| Compound | Symmetry | System | Functional | Remark | Result |
|---|---|---|---|---|---|
| PdNi3 | Pmmm, No. 47 | - | r2SCAN meta-GGA | - | theoretical VBM–CBM gap 0.00 eV |
| Sc2GaN3 | I4/mmm | (001) surface, 6.6 Å film | DFT-LDA | - | EA 2.97 eV |
| Ti3Al | P63/mmc | Mn substituting for Ti, 1 in 18 | DFT (PBEsol) | doubtful: the moment doesn't fit the electron count, so bands are partly filled on this k-mesh | total spin magnetic moment of the cell 1.973 μ_B; max. atomic spin moment ms 2.138 μ_B |
| Fe2RuPb | Fm-3m | (110) surface, 6.5 Å film | DFT (PBEsol) | - | surface energy per unit area 1.10 J/m² |
| B2 FeRh (110) | Pm-3m, No. 221 | 6.4 Å film | DFT (PBE) | - | spin polarization P close to the Fermi level -55.06 %; max. atomic spin moment ms 3.274 μ_B |
| Ge2BiSbTe5 (010) | Cm, No. 8 | 12.3 Å film | HSE06 hybrid DFT | doubtful: the step to a band edge, which was taken from another method's bands, may not hold here | theoretical smallest direct gap 1.193 eV |
| RuNi3Si8 | Cmmm, No. 65 | - | DFT-LDA | - | density of states within about 0.4 eV of the Fermi energy 0.253 states/eV per atom |
| B6P | R-3m, No. 166 | neutral B vacancy (next to 6 B), 28-atom cell, P-rich | DFT (PBE) | - | formation energy E_f 4.53 eV |
| tetragonal WB (110) | - | 5.5 Å film | DFT (PBEsol) | - | vacuum work function 4.84 eV |
| face-centered cubic Pd (110) | - | 6.8 Å film | optB88-vdW | - | density of states within about 0.2 eV of the Fermi energy 2.209 states/eV per atom |
| GaAlSbAs (11-20) | R3m, No. 160 | 4.2 Å film | DFT (PBEsol) | - | surface energy per unit area 0.53 J/m² |
| MgGeO3 | C2/m | In substituting for Ge, 16.7% In | DFT (PBEsol) | - | lattice constant a 12.64 Å; b 3.090 Å; unit-cell edge length c 5.867 Å; average of the 4 shortest interatomic distances from the doping site 2.032 Å; per-atom volume change ΔV/V0 3.086 % |
| HfSnS2Se2 | Pm, No. 6 | Hf-site Ti, 1 in 4 | DFT-LDA | doubtful: it includes the strain energy of another functional's geometry | substitution energy 0.70 eV |
| Ag2ReTcO8 | I-4 | neutral Ag vacancy (site 1 of 2), 24-atom cell | RPBE | - | total spin magnetic moment of the cell 0.999 μ_B; max. atomic spin moment ms 0.208 μ_B |
| zircon (ZrSiO4) | - | O-site N, 1 in 24 | DFT (PBE) | - | lattice constant a 6.690 Å; unit-cell edge length c 6.045 Å; mean distance between the dopant and the closest atom 1.719 Å; per-atom volume change ΔV/V0 0.644 % |
| B2 CoAl | Pm-3m | neutral Co vacancy, 32-atom cell | DFT (PBE) | doubtful | total spin magnetic moment of the cell 0.806 μ_B |
| Bi2InSbS2Te4 | - | sheet | revPBE+D3(BJ) | doubtful | VBM depth below vacuum 5.16 eV |
| Na2Ag4NbBiTe8 | Amm2, No. 38 | - | optB86b-vdW | doubtful: it includes the strain energy of another functional's geometry | E_f -0.12 eV/atom |
| Sc2Te3 | R-3m | sheet, 1 layer | PBE+D3(BJ) | - | harmonic mean of the directional hole effective masses 0.160 m₀ |
| Zr3CN2 | P-3m1, No. 164 | neutral N interstitial, 36-atom cell | DFT (PBEsol) | - | density of states within about 0.4 eV of the Fermi energy 0.268 states/eV per atom |
| ZrAgGe (001) | I4/mmm, No. 139 | 7.2 Å film | MACE-MPA-0 (machine-learned potential) | - | surface energy per unit area 1.39 J/m² |
| TiNiSi2 | Pmmn, No. 59 | - | DFT (PBE) | - | theoretical VBM–CBM gap 0.00 eV |
| CuAu-I ordered In0.5Ga0.5As | P-4m2, No. 115 | neutral As vacancy, under +1.5% of biaxial strain in the (001) plane, 32-atom cell, from the pure elements | PET-OMAD-S (machine-learned potential) | - | formation energy E_f 2.39 eV |
| HfGe2Si3N8 | C2 | neutral Si vacancy (site 1 of 2), 28-atom cell, from the pure elements | r2SCAN+rVV10 | doubtful: it includes the strain energy of another functional's geometry | formation energy E_f 6.88 eV |
| Zn4Sn2SiGeN8 | P1 | - | revTPSS | - | harmonic mean of the directional hole effective masses 0.407 m₀ |
| rutile IrO2 (110) | - | 9.5 Å film | r2SCAN+D3(BJ) | - | density of states within about 0.2 eV of the Fermi energy 0.591 states/eV per atom |
| RuNiSi4 | - | (101) thin film, about 13 Å thick ({111} on the underlying cubic axes), with Ge for the outermost Si | DFT-LDA | - | theoretical VBM–CBM gap 0.00 eV |
| BaSr2PbO | P4/mmm | - | HSEsol | - | theoretical VBM–CBM gap 0.00 eV |
| In4B4N4AsP3 | P3m1 | - | DFT-LDA | doubtful: it includes the strain energy of another functional's geometry | mixing energy relative to InBNP and InBNAs in the P3m1 structure 0.199 meV/atom |
| WRh3 | P63/mmc, No. 194 | - | r2SCAN meta-GGA | - | density of states within about 0.2 eV of the Fermi energy 0.723 states/eV per atom |
| KMo2AgC2 (11-20) | P-6m2, No. 187 | 9.3 Å film | DFT (PBEsol) | - | surface energy per unit area 1.01 J/m² |
| scheelite CaWO4 | - | - | DFT (PBE) | - | theoretical VBM–CBM gap 4.03 eV |